Simulation summary

Ga3NP2(010) surface (Imm2), film 16.4 angstroms in thickness by mBEEF → valence band maximum below the vacuum level 5.76 eV
Cl6KLiMn(11-20) surface (P312), film 6.2 angstroms in thickness by r2SCAN meta-GGA → largest local spin magnetic moment μ_spin 3.588 μB
STe3W2 (Pmn21), Cl_S center, substituted fraction x = 1/4 by rVV10 → substitution energy 1.32 eV
Ca4Ag2ZnGa (R-3m) by HSE06 hybrid DFT (remark: doubtful: it includes the strain energy of another functional's geometry) → formation energy -0.28 eV per atom
bcc tantalum(311) surface, film 4.5 angstroms in thickness by r2SCAN meta-GGA → E_vac − EF 3.85 eV [experimental value: Ta (Im-3m): work function 4.2 eV (average value)]
TlSe-type InKS2(101) surface (I4/mcm), film 12.6 angstroms in thickness by HSE06 hybrid DFT → valence band maximum below the vacuum level 5.27 eV
silver aluminate(110) surface (I-42d), film 7.0 angstroms in thickness by HSE06 hybrid DFT → CBM depth below vacuum 3.87 eV
Hf5N6Sc (C2/m) by r²SCAN+rVV10 → N(E) within ~0.4 eV of EF 0.286 states/eV per atom
AsBr6CdTl (P312) by DFT (PBEsol) → K0 17 GPa
Ag5Au6Ge (C2/m) by DFT (PBEsol) → formation energy -0.02 eV per atom
Cu2HfSe5Sr2(010) surface (C2/m), film 6.0 angstroms in thickness by optPBE-vdW → E_vac − EF 4.36 eV
phosphorus (Amm2), Se_P center (site 4 of 4), substituted fraction x = 1/24 by DFT-LDA → calculated electronic gap between occupied and empty levels 0.000 eV
MgNiTi(100) surface (P4/nmm), film 7.5 angstroms in thickness by DFT (PBEsol) → N(E) within ~0.2 eV of EF 0.940 states/eV per atom
Ca2Ga4Ir3Zn (P-4m2), neutral Ga_Ir center (4-fold site), 30-atom supercell, elemental reference states by HSE06 hybrid DFT (remark: doubtful: it includes the strain energy of another functional's geometry) → E_f 0.44 eV
silver aluminum telluride(110) surface (Pmn21), film 7.9 angstroms in thickness by r²SCAN+SOC → valence band maximum below the vacuum level 5.66 eV
Ag2AuGaLa4(10-10) surface (R-3m), film 4.6 angstroms in thickness by HSE06 hybrid DFT (remark: doubtful: it includes the strain energy of another functional's geometry) → surface energy σ 0.88 J/m^2
AlCo2Ti (P4/mmm), Zr_Ti center, substituted fraction x = 1/8 by DFT (PBEsol) → N(E) within ~0.4 eV of EF 0.695 states/eV per atom, spin polarisation in the vicinity of the Fermi level 14.28 %, total spin moment ms of the cell 5.237 μB, largest local spin magnetic moment μ_spin 0.376 μB
Ca5In (P4/mmm), Mg_In center, substituted fraction x = 1/4 by r2SCAN meta-GGA → substitution energy 0.97 eV
Cu2Ta3 (I4/mmm) by r2SCAN meta-GGA → N(E) within ~0.4 eV of EF 0.520 states/eV per atom
F6RhZn(10-10) surface (R-3), film 7.2 angstroms in thickness by DFT (PBEsol) → E_vac − EF 7.89 eV
scheelite yttrium lithium fluoride(001) surface, film 5.3 angstroms in thickness by r²SCAN+SOC → CBM depth below vacuum 1.44 eV
Pt5Cu (P4/mmm), (110) surface, 7.8 Å film by HSE06 hybrid DFT → calculated band gap 0.00 eV
nickel tungstate(110) surface (P2/c), film 10.6 angstroms in thickness by SCAN+rVV10 (remark: not the ground state) → CBM depth below vacuum 6.23 eV
CuF12V2 (P-1) by HSE06+D3(BJ) → largest local spin magnetic moment μ_spin 0.849 μB
Ag4BiSb (F-43m), neutral Bi_Sb center, 48-atom supercell, elemental reference states by AM05 (remark: doubtful: it includes the strain energy of another functional's geometry) → E_f -0.25 eV
BaO3Sn2(110) surface (C2/c), film 10.0 angstroms in thickness by HISS+SOC (remark: doubtful: it includes the strain energy of another functional's geometry) → surface energy σ 0.45 J/m^2
BaPRu (P4/nmm) by DFT (PBEsol) → volume per atom 26.2 Å3/atom
Fe3Sn7 (Im-3m), neutral Sn_Fe center, Fe-rich limit, 40-atom supercell by PET-OMat-S+D3(BJ) (machine-learned potential) → E_f 1.88 eV
SSb2Se2 (R-3m) by DFT-LDA (remark: doubtful: the k-points may have missed a band edge, or a crossing of bands) → directional harmonic mean hole mass ⟨1/mh*⟩⁻¹ 0.151 m_e
Hf3La2Y2 (Amm2) by DFT (PBEsol) → volume per atom 27.0 Å3/atom
Mg6NSi2(111) surface (Fm-3m), film 4.9 angstroms in thickness by HSE06 hybrid DFT (remark: doubtful) → N(E) within ~0.2 eV of EF 0.321 states/eV per atom
Mg3YCu3 (P63/m), (0001) surface, 8.7 Å film by DFT (PBEsol) → N(E) within ~0.2 eV of EF 0.599 states/eV per atom